orthorhombic TaCu₆Al₅ intermetallic [Cmmm, orthorhombic]; r2SCAN meta-GGA (remark: doubtful: the k-mesh, or the interpolation on it, may be too coarse); unit-cell parameter a: 4.073 angstrom; unit-cell parameter b: 12.52 angstrom; lattice constant c: 6.295 angstrom
D019 Ni₃Sn, uniaxial strain ε = -2% along [0001]; MACE-MPA-0 (machine-learned potential); energy relative to the unstrained structure: 3.487 meV per atom; uniaxial normal stress (compression negative): -4.310 GPa